Simulation summary

1. a-InGaZnO4 obtained at a quenching rate of 3 K ps⁻¹, Zn atom (bonded to 5 O; 2.92 Å from the defect) at an O vacancy holding one H (charge -1; as H on metal; the missing O was bonded to 2 In, 1 Ga and 1 Zn; nearest metals In at 1.3 Å, In at 2.1 Å, Ga at 2.3 Å, Zn at 2.7 Å and Ga at 3.4 Å): r²SCAN (remark: not checked against measurements; a learned potential made the glass; metals trap two of the electrons, and in HSE06 such forms are almost never as stable as charge +1; without the cell's charged background, about 0.2 eV higher per unit of positive charge; with the core hole its sign may differ) initial-state contribution to the Zn 1s binding energy shift from the average over Zn atoms in the defect-free film 0.07 eV, change in the atom's initial-state Zn 1s binding energy on introducing the defect 0.17 eV
2. a-InGaZnO (In:Ga:Zn = 10:1:1), Zn atom (bonded to 4 O and 1 H; to 5 O without the defect; 1.87 Å from the defect) at an O vacancy holding one H (charge -1; as H on metal; the missing O was bonded to 3 In and 1 Zn; nearest metals In at 1.7 Å, In at 2.0 Å, In at 2.3 Å, In at 3.5 Å and In at 3.9 Å): r²SCAN (remark: not checked against measurements; a learned potential made the glass; it may ionize in a larger cell; metals trap two of the electrons, and in HSE06 such forms are almost never as stable as charge +1; without the cell's charged background, about 0.2 eV higher per unit of positive charge; with the core hole its sign may differ) initial-state contribution to the Zn 1s binding energy shift from the average over Zn atoms in the defect-free film 0.48 eV, change in the atom's initial-state Zn 1s binding energy on introducing the defect 0.51 eV